Computed values

Within ωB97X-D3(BJ), the transition state for gas-phase ligand exchange between NbBr5 and SiH(CH3)3 to give NbHBr4 and SiBr(CH3)3 (via the spin-singlet route) is found to have a Nb-Br distance (breaking bond) of 2.69 Å, a Nb-Br Mayer bond order (breaking bond) of 0.67, a Si-H distance (breaking bond) of 1.80 Å, a Si-H Mayer bond order (breaking bond) of 0.25, a Nb-H distance (forming bond) of 1.75 Å and a Nb-H Mayer bond order (forming bond) of 0.63.